Calculated properties

Compound, Space group, Case, Functional, Remark, Result
In₂Ag₂Te₃Se, "C2, monoclinic", -, r²SCAN+rVV10, -, crystal density 5.90 g cm⁻³; E_compound − E_competing phases 6 meV atom⁻¹; cohesive energy 3.09 eV atom⁻¹
BaAgSb, P63/mmc, "temperature: 900, bands: hse06, carriers: holes, doping: 19", "AMSET without the carriers' screening of phonons (r²SCAN's bands fitted to HSE06's, with spin-orbit coupling)", -, hole mobility at 900 K (AMSET) 85 cm² V⁻¹ s⁻¹; hole mobility μh at 900 K along the second-highest-mobility axis (AMSET) 117 cm² V⁻¹ s⁻¹; ratio of POP to total scattering rate for holes in the pristine crystal at T = 900 K 97 %; polar optical phonon scattering rate of holes in the pure crystal at 900 K 114.6 per ps; AMSET carrier mobility at a p-type doping level of 10¹⁹ cm⁻³ and T = 900 K 74 cm² V⁻¹ s⁻¹; AMSET-predicted p-type electrical conductivity at a carrier density of 10¹⁹ cm⁻³ and T = 900 K 135 S/cm
Sc2Tc3Ru, P63/mmc, (0001) surface, DFT (r2SCAN), -, workfunction 2.95 eV
Sn₅AuIr₄WSc₄Li₅, "I4̄, tetragonal", -, r²SCANh, -, V/N 16.5 Å³ per atom
ScAsSe, "P4/nmm, tetragonal", -, DFT (r2SCAN), -, crystal density 5.62 g cm⁻³; E_compound − E_competing phases 64 meV atom⁻¹; cohesive energy 4.53 eV atom⁻¹; electronic DOS g(EF) 0.14 per eV per atom
NiPbNa₂O₄, "Pbcm, orthorhombic", -, r²SCAN+U, -, crystal density 6.50 g cm⁻³; E_compound − E_competing phases 36 meV atom⁻¹
NiRu2Te6, P-3, -, DFT (r2SCAN), -, crystal density 8.43 g cm⁻³; E_compound − E_competing phases 44 meV atom⁻¹; cohesive energy 3.73 eV atom⁻¹; electronic DOS g(EF) 0.13 per eV per atom
Li2MgNb4O8, P2/m, "temperature: 300, grain: 20", Boltzmann equation in r²SCAN, -, "BTE-calculated mean phonon thermal conductivity κph at 300 K using the r²SCAN functional 17.56 W/m-K; r2SCAN BTE phonon thermal conductivity κph in the direction of poorest heat conduction at 300 K 5.50 W/m-K; ratio of largest to smallest principal lattice thermal conductivity at 300 K from the phonon Boltzmann equation at the r²SCAN level 4.75; mean ratio of phonon line width to phonon frequency at 300 K (DFT-BTE, r2SCAN) 1.35 %; fractional contribution of intermode tunnelling to κph at T = 300 K from the phonon Boltzmann equation in r2SCAN 2.12 %; r²SCAN κl,avg at T = 300 K and grain size d = 20 nm 7.6 W/m-K"
NiWO₉P₂, "Pnma, orthorhombic", -, derived from Berry phases for the Born charges (r²SCAN+U), -, largest principal component of the Born dynamical charge on tungsten 7.17 e
FeSi₂, "Cmce, orthorhombic", "(101) facet, without spin polarization", DFT (r2SCAN), -, surface energy per unit area 1.95 J/m2
V₃Ta₂Ge, "Cmcm, orthorhombic", -, DFT (r2SCAN), -, bulk modulus K 203 GPa
BaHfS3, R-3, -, DFT (r2SCAN), -, V/N 26.9 Å³ per atom
Ga2O2NCl5, P-1, element: N, the Bethe-Salpeter equation for an X-ray absorption spectrum (on r²SCAN's bands), -, Bethe–Salpeter N 1s photoabsorption cross section at the lowest-energy peak 15.62 Mb
GaAs₃, "R3m, rhombohedral", -, r²SCAN+rVV10, -, ΔHf -0.03 eV atom⁻¹
TaSe₃, "P2₁/m, monoclinic", -, "r²SCAN, for the best-conducting or the mean polarisation", above a zero of ε1 at 0.84 eV that is too damped to count, lowest plasmon energy ħω_p (highest-conductivity or averaged polarization) 21.24 eV
WIn₂O₄, "P3̄m1, trigonal", (112̄1) facet, DFT (r2SCAN), perhaps lowered by a distortion, surface energy per unit area 0.07 J/m2